First-principles data

amorphous oxide of Ga and Zn in the atomic ratio 1:5, O atom (bonded to 1 Ga and 3 Zn; 3.34 Å from the defect) at an O vacancy (charge 0; the missing O was bonded to 4 Zn; nearest metals Zn at 1.5 Å, Zn at 1.8 Å, Zn at 1.9 Å, Zn at 2.5 Å and Zn at 3.3 Å) by DFT (r2SCAN) (remark: not checked against measurements; a learned potential made the glass; with the core hole its sign may differ) → O 1s binding energy shift without final-state effects, relative to the O average in the defect-free film 0.16 eV, ΔE<sub>B</sub>(O 1s, initial state) with respect to the same site in the defect-free cell 0.28 eV
cubic Sc2O3 (Ia-3), Ta on Sc's site, on the 24d site with 6 O neighbours at a mean 2.12 Å, with the pure elements as reservoirs by hybrid DFT (HSE06) (remark: a hybrid suits this metal reservoir poorly; not checked against measurements) → defect formation energy with E<sub>F</sub> halfway between the VBM and CBM 0.96 eV, most stable charge state with the Fermi level at midgap 2 e, ΔE<sub>f</sub>(q = +2) with the Fermi energy at the VBM -4.75 eV, ΔE<sub>f</sub>(q = +1) with the Fermi energy at the VBM -0.09 eV, ΔE<sub>f</sub>(q = 0) with the Fermi energy at the VBM 4.72 eV, ΔE<sub>f</sub>(q = -1) with the Fermi energy at the VBM 9.83 eV
silicon-doped BP (F-43m) with a dopant concentration of 6.7×10²⁰ atoms/cm³ (1.56% of the phosphorus replaced), periodic array of neutral dopants, at the undoped r2SCAN lattice, no spin-orbit coupling by LAK on r2SCAN geometries (remark: the same calculation in HSE06 missed its lab check) → calculated bandgap shift upon doping, measured between the host-like band edges -0.077 eV
OH on Al/Rh-terminated RhAl(110) with 8.9 preadsorbed O atoms/nm², 1.01 nm² cell by optB88-vdW//rev-vdW-DF2 (remark: the same calculation in rev-vdW-DF2 missed its lab check on clean surfaces; the surface itself rearranges; may include a further rebuilding of the surface) → E<sub>f</sub> (vs. H<sub>2</sub>O(g), H<sub>2</sub>(g)) -1.09 eV, ΔΔE_ads vs. clean surface (positive = weaker binding) -0.33 eV
bare monoclinic HfO2(001), Cl atom (bonded to Si; Cl-Si 2.16 Å) of intact adsorbed Si2Cl6, coverage 0.95 per nm² by PBEsol ΔSCF on r2SCAN+rVV10 geometries (remark: its lab check passed, but had no case like this; the surface is metastable, as it has a lower form; at best metastable, as a reacted form is lower) → Cl 2p3/2 BE (vs. E<sub>vac</sub> of the adsorbate-free surface, one-point calibration to experiment) 203.53 eV
reaction Ni(iPr-amd)2* → Ni(iPr-amd)* + iPr-amd* on Ni/Si-terminated NiSi(111) precovered with 2.6 H per nm², 1.54 nm² cell, iPr-amd: N,N'-diisopropylacetamidinate by r2SCAN+rVV10//rev-vdW-DF2 (remark: the same calculation in rev-vdW-DF2 missed its lab check on clean surfaces' barriers; the layer rearranges into a higher form than its reference, and a lower one may exist; the clean surface was searched harder than the layer; it binds differently on the clean surface; the clean surface's value is doubtful) → coverage-induced shift of the transition-state energy from its clean-surface value, both relative to the gas phase -0.71 eV
amorphous In-Ga-Zn-O (In:Ga:Zn = 2:1:1), Ga atom (bonded to 4 O; 2.78 Å from the defect) at interstitial H (charge -1; as a hydroxyl; nearest metals Zn at 2.4 Å, Zn at 2.4 Å, Ga at 2.8 Å, In at 2.9 Å and Ga at 3.0 Å) by DFT (r2SCAN) (remark: such values missed their lab check; a learned potential made the glass; it may ionize in a larger cell; metals trap two of the electrons, and in HSE06 such forms are almost never as stable as charge +1) → NQCC C_Q for Ga-71 23.4 MHz, asymmetry parameter η of the electric field gradient tensor 0.81
sinoite (Si<sub>2</sub>N<sub>2</sub>O), aluminum–fluorine defect pair (Al<sub>Si</sub>–F<sub>O</sub>), in its lowest form at each charge by hybrid DFT (HSE06) (remark: the pair may not be bound; not checked against measurements) → change in defect formation energy at -1.5% volumetric strain under hydrostatic deformation, charge state -2, Fermi level at the VBM 110 meV, change in defect formation energy at +1.5% volumetric strain under hydrostatic deformation, charge state -2, Fermi level at the VBM -89 meV, change in defect formation energy at -2% biaxial strain in the (001) plane for charge state -2, with the Fermi level at the VBM 221 meV, change in defect formation energy at +2% biaxial strain in the (001) plane for charge state -2, with the Fermi level at the VBM -112 meV, ΔE<sub>f</sub> (q = -2, E<sub>F</sub> = E<sub>VBM</sub>) at -1% strain under uniaxial stress along [100] 22 meV, ΔE<sub>f</sub> (q = -2, E<sub>F</sub> = E<sub>VBM</sub>) at +1% strain under uniaxial stress along [100] -32 meV
initially clean amorphous InGaZnO<sub>4</sub> after adsorption of 3.4 HCl/nm², 1.16 nm² cell by HSE06//r2SCAN+rVV10 (remark: a rebuilt layer, which a real surface needn't reach; one patch of a glass that a learned potential made) → HOMO level of the slab's upper half relative to vacuum -7.92 eV, CBM of the slab's upper half vs. vacuum -4.65 eV
O vacancy in the interfacial region between an amorphous Al<sub>2</sub>O<sub>3</sub> film and the SnO(001) substrate, 3.8 Å into the amorphous Al2O3 from interface 2, at a site bonded to 3 Al, Fermi level at the VBM of SnO, against O2 molecules by HISS (remark: one site in one model; not checked against measurements) → formation energy (q = +1) 7.15 eV, formation energy (q = 0) 7.07 eV
(B, Lu)-codoped AlN in the rocksalt structure (4.17% and 4.17% of cation sites, respectively), stress-free, one quasi-random Al44B2Lu2N48 cell by DFT-LDA (remark: not checked against measurements) → a-axis lattice parameter 4.055 Å
4H-SiC, silicon-site cadmium (Cd<sub>Si</sub>), 4H polytype, charge -1, spin 1/2, on the hexagonal site of Si, about C1 symmetry, nucleus: Si with 4 C at 1.84 to 1.89 Å, 1.84 Å from the atom with the most spin, mean of 2 alike by DD-PBE0 on HSE06 geometries → local spin population from Voronoi analysis 0.003 electrons